Calculated properties

According to HSE06, Sr$_{3}$CaSe$_{8}$ (strontium calcium selenide) (P2) has a formation energy of -1.45 eV/atom. At the RPA@r2SCAN level, TePI (P3m1) shows a formation energy of 0.02 eV/atom.